DFT results

According to HISS, a sheet of AgHS (space group Aem2) (4-layer slab) has an ionisation energy of 6.3 eV. According to GAM, Li2CaAg2As2(10-11) surface (space group R-3m) (11.2 Å thin film) has an ionisation energy of 3.5 eV. At the hybrid DFT (HSE06) level, BiSO3F(0 1 0) surface (space group P21/m) (7.1 Å thin film) shows an ionisation energy of 7.1 eV. According to DFT (LDA), MgZn2SSe2(1 0 0) surface (space group I-4m2) (4.0 Å thin film) has an ionisation energy of 6.3 eV. At the HSE06+D3 level, a sheet of ZrTeSe4 (space group C2/m) (1L) shows an ionisation energy of 6.0 eV. According to r²SCAN+rVV10, α-TeVO4(0 0 1) surface (12.1 Å thin film) has an ionisation energy of 5.3 eV. At the N12-SX level, Rb2CaZn2S4(0 1 0) surface (space group C2/m) (7.9 Å thin film) shows an ionisation energy of 4.8 eV. At the DFT (r2SCAN) level, CsInBiH(11-20) surface (space group P3m1) (9.5 Å thin film) shows an ionisation energy of 3.8 eV. According to SCAN, a sheet of WMoSeTe3 (space group Pmn21) (2-layer slab) (remark: doubtful) has an ionisation energy of 5.2 eV. According to DFT (r2SCAN), ZrNH(1 1 0) surface (space group F-43m) (5.3 Å thin film) has an ionisation energy of 4.7 eV. According to hybrid DFT (HSE06), the (001) surface of Pb2CdS3 (space group Cmcm) (8.7 Å film) has an ionisation energy of 5.0 eV. At the vdW-DF-C09 level, NaO(1 0 0) surface (space group Immm) (12.5 Å thin film) shows an ionisation energy of 2.9 eV. According to mTASK, BaPdS2(1 1 0) surface (space group Cmcm) (11.3 Å thin film) has an ionisation energy of 3.0 eV. At the TASK level, Sr2PtH6(1 1 0) surface (space group Cmce) (5.1 Å thin film) shows an ionisation energy of 4.5 eV. At the DFT (r2SCAN) level, Li2O(0 0 1) surface (space group P42/mnm) (4.6 Å thin film) shows an ionisation energy of 4.8 eV. According to PBEsol+D3(BJ), InGa2AsSb2(1 0 0) surface (space group Imm2) (8.6 Å thin film) has an ionisation energy of 4.8 eV. At the DFT (r2SCAN) level, the (11-20) surface of NaLiBe2P2 (space group P-3m1) (7.3 Å film) shows an ionisation energy of 4.7 eV. At the DFT (PBEsol) level, Ca4InSb(1 0 1) surface (space group P4/mmm) (12.9 Å thin film) shows an ionisation energy of 1.5 eV. At the DFT (LDA) level, Sc2SiSe(11-20) surface (space group R-3m) (3.8 Å thin film) shows an ionisation energy of 4.5 eV. According to HISS+SOC, the (10-11) surface of Li6UO6 (space group R-3m) (5.2 Å film) has an ionisation energy of 6.1 eV. According to DFT (PBEsol), a (010) film of GaAl2N3 (~14 Å thick ({110} of the parent cubic lattice), outermost Al replaced by In) has an ionisation energy of 5.3 eV. At the rMS-RPBEl level, the (010) surface of In5As2Sb3 (space group Imm2) (11.2 Å film) shows an ionisation energy of 4.6 eV. At the DFT (LDA) level, a sheet of MgAl2Se4 (space group R-3m) (1L) shows an ionisation energy of 5.1 eV. According to SG4, the (010) surface of Al5PAsSb3 (space group Imm2) (8.4 Å film) has an ionisation energy of 4.7 eV. At the hybrid DFT (HSE06) level, VO2(1 0 0) surface (space group P-1) (9.2 Å thin film) shows an ionisation energy of 7.7 eV. At the r²SCAN+rVV10 level, CaMnF6(0 1 0) surface (space group C2/m) (14.3 Å thin film) shows an ionisation energy of 8.1 eV. At the TPSS level, the (010) surface of GeS2 (space group Fdd2) (20.7 Å film) shows an ionisation energy of 6.3 eV. According to DFT (PBEsol), β-AgGaO2(0 1 0) surface (14.2 Å thin film) has an ionisation energy of 6.8 eV. At the WC level, KRhSe2(11-20) surface (space group R3m) (9.6 Å thin film) shows an ionisation energy of 3.3 eV. According to hybrid DFT (HSE06), the (010) surface of CaZnAs (space group C2/m) (4.2 Å film) has an ionisation energy of 3.3 eV. According to DFT (PBEsol), the (11-20) surface of RbScGeBr6 (space group P312) (10.5 Å film) has an ionisation energy of 6.2 eV. At the r²SCAN+D3(BJ) level, a sheet of Ga6Te5Se (space group Cm) (2-layer slab) (remark: doubtful) shows an ionisation energy of 5.1 eV.